Calculated properties

With r²SCAN, we obtain for Mg_Si-H_i in beta-silicon nitride (charge 0, Cs symmetry, further mode above the host's phonon bands: the highest of 2, largest on an N with 2 Si and 1 Mg as neighbours) a harmonic wavenumber of 1203 cm-1.

With PBEsol, we obtain for the band of the antisymmetric Si-H stretch of SiH3 bonded to Ge (2 modes per cell) at the reacting site after the step SiH3Cl(g) → SiH3* + Cl* (at neighbouring atoms of two dimers in one row (bare Ge and bare Ge)) on H/Si(001)-(2×1) (fully covered apart from the reacting sites) (simulation cell of 2.4 nm²) (remark: the product may have lower forms) a harmonic wavenumber (intensity-weighted mean) of 2160 cm-1.

Calculations on the band of the antisymmetric C-H stretch of CH3 bonded to N (the lower in wavenumber of 2 such; 5 modes per cell) at the reacting site before the step O-Hf(C5H5)(NMe2)2* → O-HfH(C5H5)(NMe2)* + MeN=CH2 (earlier: HfCp(NMe2)3 binds at O-H and loses NMe2 as HNMe2) on α-cristobalite SiO2(101) with 4.9 single silanols per nm² (1.6 nm² cell) with rev-vdW-DF2 (remark: such values missed their lab check in r2SCAN+rVV10) yield a harmonic wavenumber (intensity-weighted mean) of 2922 cm-1.